Ta2/H-Si(111), with one H on every top Si atom, most stable structure found, including reactions with the surface | HSE06+D3(BJ)//r2SCAN+rVV10 (remark: the same calculation in r2SCAN+rVV10 missed its lab check; it reacts with the surface, and a lower structure may well be missing) | −E_form per atom of the adsorbed cluster, relative to isolated adatoms (positive = stable) 0.66 eV
a 6-atom Bi cluster on bare Ge(100), with buckled dimers (p(2×2)), lowest form found, unreacted with the surface | rev-vdW-DF2 (remark: the same calculation in r2SCAN+rVV10 missed its lab check; may include a change of the surface itself) | −E_form per atom of the adsorbed cluster, relative to isolated adatoms (positive = stable) 0.62 eV | energy to remove one atom from the cluster as an isolated adatom 1.23 eV
adsorbed Sb6 cluster on an α-cristobalite SiO2(101) slab with areal densities of 2.4 nm⁻² for OSi(CH3)3 and 2.4 nm⁻² for OH, lowest-energy structure found, unreacted with the surface | HSE06+D3(BJ)//r2SCAN+rVV10 (remark: the same calculation in r2SCAN+rVV10 missed its lab check; an atom lies within the surface; may include a change of the surface itself; includes the cost of raising sunken adatoms to the surface) | −E_form per atom of the adsorbed cluster, relative to isolated adatoms (positive = stable) 2.05 eV
Mn3 cluster on Mo(110), lowest-energy structure found, unreacted with the surface | DFT (PBEsol) (remark: the same calculation in r2SCAN+rVV10 missed its lab check; its magnetic state differs between methods) | −E_form per atom of the adsorbed cluster, relative to isolated adatoms (positive = stable) 0.29 eV | energy to remove one atom from the cluster as an isolated adatom 0.50 eV | average energy per atom needed to remove all atoms of the cluster from the surface to vacuum as free atoms 3.99 eV
2-atom zinc cluster supported on bare β-Mo2N(001), lowest-energy structure found, unreacted with the surface | DFT (PBEsol) (remark: the same calculation in r2SCAN+rVV10 missed its lab check) | −E_form per atom of the adsorbed cluster, relative to isolated adatoms (positive = stable) -0.26 eV | energy to remove one atom from the cluster as an isolated adatom -0.52 eV | excess energy per atom relative to the bulk metal 0.06 eV | average energy per atom needed to remove all atoms of the cluster from the surface to vacuum as free atoms 1.52 eV
Mg4 cluster on Ag(111), lowest-energy structure found, unreacted with the surface | RPBE (remark: the same calculation in r2SCAN+rVV10 missed its lab check) | −E_form per atom of the adsorbed cluster, relative to isolated adatoms (positive = stable) 0.18 eV | energy to remove one atom from the cluster as an isolated adatom 0.21 eV | excess energy per atom relative to the bulk metal 0.26 eV | average energy per atom needed to remove all atoms of the cluster from the surface to vacuum as free atoms 1.07 eV | ΔE of fission into supported clusters of size 2 and 2 0.44 eV
a 6-atom Mn cluster on bare TaC(100), lowest form found, unreacted with the surface | DFT (PBEsol) (remark: the same calculation in r2SCAN+rVV10 missed its lab check) | −E_form per atom of the adsorbed cluster, relative to isolated adatoms (positive = stable) 1.00 eV | energy to remove one atom from the cluster as an isolated adatom 1.12 eV | average energy per atom needed to remove all atoms of the cluster from the surface to vacuum as free atoms 3.60 eV | ΔE of fission into supported clusters of size 4 and 2 0.86 eV | ΔE of fission into supported clusters of size 3 and 3 1.99 eV
cluster of 2 Mn atoms on the bare ZrN(100) surface, lowest-energy structure found, unreacted with the surface | RPBE (remark: the same calculation in r2SCAN+rVV10 missed its lab check) | −E_form per atom of the adsorbed cluster, relative to isolated adatoms (positive = stable) 0.33 eV | energy to remove one atom from the cluster as an isolated adatom 0.66 eV | average energy per atom needed to remove all atoms of the cluster from the surface to vacuum as free atoms 1.79 eV